compound	case	functional	remark	E_seg^FS, interstitial solute from bulk IrAl to the IrAl fracture surface (negative = bound) [eV]
interstitial O at the coincidence interface of IrAl(110) with O-terminated α-quartz SiO2(0001)	Γ = 1/1.27 atoms/nm², 10:6 interface supercell, twisted by 0°, SiO₂ lattice strained 1.4% and -0.6%	r²SCAN	not checked against measurements; an idealized interface, with no sites tried inside the SiO2; the partner has distorted; may depend strongly on the coverage; the host has moments that may be an artifact; the conductor would break within itself first; the fracture surfaces are metastable; the bare oxygen-rich face may have a lower form	-5.85